compound; symmetry; case; functional; remark; lowest optical phonon at the zone centre (negative if imaginary) [cm⁻¹]
Mg5Se4Te; I-4m2; -; PET-OMat-S (machine-learned potential); -; 42.41
Zn2TiSiO6; P4/mmm, No. 123; -; SevenNet-l3i5 (machine-learned potential); -; -325.2
ZrSiC2; Cm, No. 8; -; PET-MAD-S 1.6 (machine-learned potential); -; 72.50
HgZnSTe; R3m; -; revPBE+D3(BJ); -; 28.00
CdGeSe2; I4/mcm, No. 140; -; LDA; doubtful: it relaxed to a cell whose proportions differ from the given one's by over 8%; -62.37
Bi2Te3 (dibismuth tritelluride); -; sheet, strained +2% along both in-plane axes; PBE; -; 37.09
In2PAs; P-4m2, No. 115; +1.2% biaxial strain parallel to (001); PET-MAD-S 1.6+D3(BJ) (machine-learned potential); -; 61.25
trigonal Te; P3121; -; optB88-vdW; -; 87.86